single Ir adatom at a B-type step on Ir(111) with Mg in every other edge site by r2SCAN+rVV10 (remark: this method missed its lab check on metal adatoms; the adatom is metastable, as it's lower once it enters or rearranges the surface; the added element's arrangement is assumed) -> adsorption energy at the base of the step, with respect to an isolated atom (negative means binding) -6.504 eV